formula  space group  case  method  remark  result  lab value
AsBiO$_2$S  P2$_1$/c, #14  -  r2SCAN+D4  -  shear modulus 22 GPa; elastic modulus 56 GPa  -
Be$_2$GeO$_4$  I$\bar{4}$, #82  -  r2SCAN  -  formation enthalpy -2.4 eV per atom  -
PbYDy2B  P4/mmm, No. 123  -  r2SCAN  -  cell volume per atom 25 Å³ per atom  -
MgGeP2  I-42d  -  HSE06  -  calculated bandgap energy 2.1 eV  MgGeP2 (sphalerite, F-43m): band gap = 2.0 eV
NaBiSe2  R-3m  -  HSE06 with spin-orbit coupling where it matters, at 300 K  -  m*$_{DOS}$,e (HSE06) 0.29 m_e  -
Al$_2$Mn$_3$Si$_4$  I4/mmm, #139  -  r2SCAN  -  E$_{compound}$ − E$_{competing}$ phases 32 meV/atom; total DOS at the Fermi energy 0.14 per eV per atom  -
Bi$_{12}$O$_{20}$Ti  I23, #197  carriers: electrons  HSE06  -  smallest principal electron effective mass (HSE06, no spin-orbit coupling) 0.75 m_e; largest principal electron effective mass (HSE06, no spin-orbit coupling) 0.75 m_e; assured DOS mass m$_d$* for electrons from non-SOC HSE06 1.61 m_e; conduction-band complexity factor from non-SOC HSE06 3.1; assured N$_v$*K* for electrons (HSE06 w/o SOC) 3.1; smallest same-k energy spacing of the first and second conduction bands near the band edge in HSE06 without spin-orbit interaction 0.00 eV  -
P$_3$Pd$_2$S  Pbcn, #60  -  r2SCAN+rVV10  -  cell volume per atom 17 Å³ per atom  -
O$_3$RaTl  I4/mcm, #140  -  r2SCAN, quasi-harmonic to first order  -  direction-averaged linear expansion coefficient α$_L$(300 K) computed with the r2SCAN functional 18.8 ×10⁻⁶ K⁻¹; thermodynamic Gruneisen parameter γ$_{th}$ at T = 300 K from the r2SCAN meta-GGA 2.24; isochoric temperature derivative of pressure at 300 K from r2SCAN 5.14 MPa/K  -
Mo$_3$NTi  P4/nmm, #129  -  r2SCAN  -  net magnetic moment μ 0.0 μB/atom  -
ordered Ge$_{0.75}$Si$_{0.25}$S$_2$  P$\bar{4}$, #81  -  r2SCAN  without LO-TO splitting  ω$_{max}$(Γ) 537 cm^-1  -
Li2Mg12ScAlO16  P4/mmm  -  r2SCAN+rVV10  -  shear modulus 126 GPa; elastic modulus 301 GPa  -